| compound | case | method | remark | result |
|---|---|---|---|---|
| polar Pca2₁ phase of Hf0.5Zr0.5O2 with 12.5 cat.% Gd and compensating vacancies on 3.12% of O sites | (001) thin film under 0% biaxial strain, one quasirandom Hf14Zr14Gd4O62 supercell | DFT (LDA) | not checked against measurements; 4f levels left out | calculated band gap (counting any defect levels) 3.7 eV |
| wurtzite GaN with 8.33% Zn and 8.33% Si on the cation sublattice | (0001) thin film under 0% biaxial strain, one quasirandom Ga40Zn4Si4N48 supercell | HSE06 on r²SCAN+rVV10 geometries | this method missed its lab check | calculated band gap (counting any defect levels) 2.9 eV |
| polar orthorhombic Hf0.5Zr0.5O2 with both Sn substitution (6.25% of cation sites) and uncompensated O-site vacancies (3.12% of O sites) | fully relaxed, single Hf15Zr15Sn2O62 SQS | DFT (LDA) | not checked against measurements | calculated band gap (counting any defect levels) 2.4 eV |
| TiO2 (structure type α-PbO2) with Te-for-Ti substitution at a level of 1 Te per 16 f.u. | C2, fully optimized at zero pressure | HSE06 on r²SCAN+rVV10 geometries | not checked against measurements; the α-PbO2-type cell's phonons weren't tested | calculated band gap 2.6 eV |